Formula, Symmetry, Method, Heat of formation [eV/atom], measured
Ti2CuSb3, P-4m2, DFT (r2SCAN), -0.33, -
Cu₂ScO₄, "C2/c, #15", DFT (r2SCAN), -1.82, -
Ba₂Cd(BO₃)₂, "C2/m, #12", DFT (r2SCAN), -2.69, -
Rb₂Sn₂O₃, "R3̄m, #166", DFT (r2SCAN), -1.57, -
Sc3TiO6, P-1, r²SCAN+U, -3.74, -
Sm2Co(SO4)2(TeO3)2, P-1, r²SCAN+U, -2.13, -
Cu2Cr3TiS8, R-3m, DFT (r2SCAN), -1.02, -
Sr8PtSi2O14, C2, DFT (r2SCAN), -2.94, -
In3CrO6, R-3, r²SCAN+U, -2.04, -
Zr2Mo2C3, C2/m, DFT (r2SCAN), -0.62, -
MnPtAsO₆, "C2/c, #15", r²SCAN+U, -1.32, -
Sr₂La₂MgTi₃O₁₂, "P1, #1", DFT (r2SCAN), -3.49, -
delta-YH2, Fm-3m, DFT (r2SCAN), -0.80, "formation enthalpy -226 kJ/mol (from hydrogen-saturated metal and H2 gas, van't Hoff plot)"
AgTeO₄, "P2₁/c, #14", DFT (r2SCAN), -0.72, -
FeNbTe₃, "P2₁/m, #11", r²SCAN+rVV10, -0.36, -
MnNbF₆, "P1̄, #2", r²SCAN+U, -3.16, -
alpha-Zn3(PO4)2, C2/c, DFT (r2SCAN), -2.13, Zn3(PO4)2 (phase not stated): formation enthalpy -2892 kJ/mol (298 K)
MgGeTeO6, P-31c, DFT (r2SCAN), -1.79, -
YSc₂N₃, "Immm, #71", DFT (r2SCAN), -2.04, -
Sc6As5S, C2/m, DFT (r2SCAN), -1.71, -
MnIn₂F₆, "P1̄, #2", r²SCAN+U, -2.65, -
SrBiO(AsO₄), "P1̄, #2", DFT (r2SCAN), -2.02, -
BiInS₂, "R3̄m, #166", r²SCAN+rVV10, -0.55, -
Na3Ca3AlP4, P63mc, DFT (r2SCAN), -1.03, -